Computed values

formula, space group, system, method, volume [Å³/atom]
Rh2Ni3, Immm, -0.5% biaxial strain in the (100) plane, PBEsol, 11.7
NaLiSrBr4, Cm, at 1 GPa, WC, 28.5
SbSO₃F, "P2₁/m, monoclinic", -, SevenNet-l3i5 (machine-learned potential), 17.2
Hg2Zn3S2Te3, Imm2, -1% uniaxial strain along [100], HSE06, 27.4
Y₂GaP, "C2/m, monoclinic", -, PBEsol, 23.4
TiAu4, I4/m, -0.75% uniaxial strain along [100], PBEsol, 16.5
AuCoP, F-43m, -, r2SCAN+rVV10, 14.9
NbV₂, "Fd3̄m, cubic", -, SevenNet-0 (machine-learned potential), 15.1
NiAuIn₄, "P4/mmm, tetragonal", -, OFR2, 21.1
LiSr₂O₆I, "R3̄, rhombohedral", -, LDA, 12.1
AlB₃N₄, "Pm, monoclinic", -1% uniaxial strain along [001], r2SCAN+rVV10, 7.5
Nb₂Pd₃, "Immm, orthorhombic", -, PBEsol, 15.5